First-principles data

Task: estimate the HSE06 on r²SCAN geometries result for an O atom (bonded to 3 In at 2.00 to 2.22 Å) in a-In2O3 (quenched structure 7, no defects) (remark: such values missed their lab check; a learned potential made the glass; the sign means little, as η is near 1).
Answer: quadrupole coupling C_Q of ¹⁷O 5.38 MHz

Q: What does r²SCAN ΔSCF on r²SCAN+rVV10 geometries give for a C atom (bonded to 2 H, and to O and 2 Hf of the surface) of intact adsorbed CH2 on amorphous HfO2 with 6.7 OH per nm² (coverage 0.84 per nm²) (remark: its lab check passed, but had no case like this; one small patch, and a learned potential made the glass; at best metastable, as a reacted form is lower; a bond of the surface opens)?
A: The core-level C 1s binding energy (from the vacuum level of the adsorbate-free surface, calibrated to one measured line) is 288.90 eV.

Task: estimate the ωB97X-D3(BJ) result for the gas-phase protolysis BCl3 + PH3 → BCl2PH2 + HCl.
Answer: B-P distance (new bond in the first product) 1.90 Å, B-P Mayer bond order (new bond in the first product) 1.21, Hirshfeld charge on the B in the first product 0.10 e, H-Cl distance (new bond in the second product) 1.28 Å and H-Cl Mayer bond order (new bond in the second product) 0.99

Task: estimate the HSE06 result for a Ga vacancy near the Al2SiO5/GaN(0001) interface (3.5 Å deep in GaN from interface 1, the Ga-polar (0001) face of GaN in contact with Al2SiO5, 4-fold N coordinated) (remark: one site in one model; the defect moves or rebonds away from this site; includes a wider rearrangement of the stack; not converged with the cell's size; this method missed its lab check).
Answer: transition level above valence band of GaN (+3/+2) 1.59 eV, transition level below conduction band of GaN (+3/+2) 1.62 eV, transition level above valence band of amorphous Al2SiO5 (+3/+2) 2.37 eV, transition level below conduction band of amorphous Al2SiO5 (+3/+2) 3.35 eV, transition level above valence band of GaN (+2/-2) 2.00 eV and transition level below conduction band of GaN (+2/-2) 1.21 eV

Q: What does r2SCAN give for an interstitial N atom adjacent to an Al vacancy defect in hexagonal Al5W (space group P6322) (vacancy on the 2b Al site, in a hole beside the vacant site) (remark: not checked against measurements; probably only metastable against splitting into two defects)?
A: The formation energy relative to that of N's most stable site (extreme Al-rich limit, where a native defect costs no energy) is 2.28 eV, the formation energy relative to that of N's most stable site (extreme W-rich limit, where a native defect costs no energy) is 1.75 eV and the formation energy relative to that of N's most stable site (chemical potentials midway between their two extremes) is 2.01 eV.

Task: estimate the rev-vdW-DF2 result for the band of the C-H stretch of CH3 bonded to Ru and Si (the lower in wavenumber of 2 such; 2 modes per cell) at the reacting site after the step SiHMe3 → SiMe3* + H* on bare Ru(0001) (1.0 nm² cell) (remark: such values missed their lab check in r2SCAN+rVV10; the product may have lower forms).
Answer: harmonic wavenumber (intensity-weighted mean) 2529 cm-1

Q: What does PBEsol ΔSCF on r²SCAN+rVV10 geometries give for a C atom (bonded to H and 2 C, and to Cu of the surface) of intact adsorbed hexafluoroacetylacetone (enol) on bare Cu2O(111) (coverage 0.81 per nm²) (remark: its lab check passed, but had no case like this; another termination may be more stable; the surface is metastable, as it has a lower form; includes a rearrangement of the slab; at best metastable, as a reacted form is lower)?
A: The core-level C 1s binding energy (from the vacuum level of the adsorbate-free surface, calibrated to one measured line) is 289.69 eV.

Q: What does HSE06 give for Li on the Ga site adjacent to Ti on the Ga site in β-gallium sesquioxide (charge 0, spin 1/2, on the Ga site with 4 O at a mean 1.84 Å and the Ga site with 6 O at a mean 2.00 Å, about C1 symmetry, nucleus: Ga with 6 O at 1.92 to 2.08 Å, 2.01 Å from the atom with the most spin) (remark: the sign means little, as η is near 1)?
A: The quadrupole coupling eQVzz/h of ⁶⁹Ga is -9.37 MHz and the field-gradient asymmetry η is 0.93.

Q: What does LDA give for non-polar orthorhombic (Pbcn) HfO2 with Al on 6.25% of the cation sites and Mo on 3.12% of the cation sites (stress-free, one quasi-random Hf29Al2MoO64 cell) (remark: not checked against measurements)?
A: The energy relative to the polar Pca21 phase is 80.9 meV per formula unit.

Q: What does r²SCAN+rVV10 give for a loss peak (mostly the antisymmetric C-H stretch of CH3 bonded to Si) in the infrared difference spectrum (after less before, reacting groups only, field normal to the surface, 20 cm-1 line width) of the step O-SiMe3* + ZrCl4 → O-ZrCl3* + SiMe3Cl (earlier: SiMe3(NMe2) binds at O-H and loses NMe2 as HNMe2) on α-cristobalite SiO2(101) with 4.9 single silanols per nm² (1.6 nm² cell) (remark: not checked against measurements; the product may have lower forms)?
A: The infrared intensity lost (per cell, as that of one line of the same height) is 16 km/mol.

Task: estimate the PBEsol on HSE06 geometries result for F on O's site next to Ga on Hf's site in HfZrO4 (space group Pc) (polar orthorhombic phase, Hf and Zr in alternate (001) planes, charge -1, spin 1/2, on the O site with 2 Hf and 1 Zr at a mean 2.11 Å, about C1 symmetry) (remark: this charge is never the stable one).
Answer: net spin on all the F atoms 0.04 electrons, net spin on all the Ga atoms 0.44 electrons, net spin on all the Hf atoms 0.04 electrons, net spin on all the O atoms 0.38 electrons and net spin on all the Zr atoms 0.11 electrons

Task: estimate the ωB97X-D3(BJ) result for the transition state of the gas-phase ligand exchange RuH(O)F3 + SiH4 → RuH2(O)F2 + SiH3F (singlet path).
Answer: Si-F distance (forming bond) 2.26 Å and Si-F Mayer bond order (forming bond) 0.20